Calculated properties

According to r2SCAN+rVV10//rev-vdW-DF2, the reaction 11 Al(CH3CH(CH2)CH3)3(g) + 2 Rh(C2H4)2Cp(g) → Rh2Al9(s) + 2 AlCp(g) + 33 CH3C(CH2)CH3(g) + 4 C2H4(g) + 33/2 H2(g) (remark: this method missed its lab check, putting depositions too far uphill) has a ZPE-uncorrected reaction energy (electronic energies only) of 23.04 eV, a reaction free energy at 200 °C with each gas at 1 bar of -11.82 eV, a reaction free energy at 300 °C with each gas at 1 bar of -18.03 eV and a reaction free energy at 400 °C with each gas at 1 bar of -24.26 eV.
According to r2SCAN+rVV10//rev-vdW-DF2, the reaction MoH2(EtCp)2(g) + 28 N2O(g) → Mo(s) + 14 CO2(g) + 10 H2(g) + 28 N2(g) (remark: this method missed its lab check, putting depositions too far uphill) has a ZPE-uncorrected reaction energy (electronic energies only) of -64.27 eV, a reaction free energy at 200 °C with each gas at 1 bar of -82.51 eV, a reaction free energy at 300 °C with each gas at 1 bar of -85.70 eV and a reaction free energy at 400 °C with each gas at 1 bar of -88.97 eV.
At the RPBE//rev-vdW-DF2 level, the reaction RuF5(g) + 5/2 H2(g) → Ru(s) + 5 HF(g) (remark: this method missed its lab check, putting depositions too far uphill) shows a ZPE-uncorrected reaction energy (electronic energies only) of -4.16 eV, a reaction free energy at 200 °C with each gas at 1 bar of -4.83 eV, a reaction free energy at 300 °C with each gas at 1 bar of -5.04 eV and a reaction free energy at 400 °C with each gas at 1 bar of -5.24 eV.
According to RPBE//rev-vdW-DF2, the reaction 5/2 [Al(N(CH3)2)3]2(g) + TaBr5(g) → Ta(s) + 5 Al(N(CH3)2)2Br(g) + 5 CH3NCH2(g) + 5/2 H2(g) (remark: this method missed its lab check, putting depositions too far uphill) has a ZPE-uncorrected reaction energy (electronic energies only) of 6.15 eV, a reaction free energy at 200 °C with each gas at 1 bar of -2.33 eV, a reaction free energy at 300 °C with each gas at 1 bar of -3.88 eV and a reaction free energy at 400 °C with each gas at 1 bar of -5.43 eV.